orthorhombic TiWO5 in Pmn21, -1% biaxial strain in the (001) plane
functional: HSEsol
calculated Eg (direct): 2.915 eV

Cd4Hg2SSe5 in P3m1, -0.5% uniaxial strain along [0001]
functional: DFT (r2SCAN)
volume per atom: 28.5 Å3/atom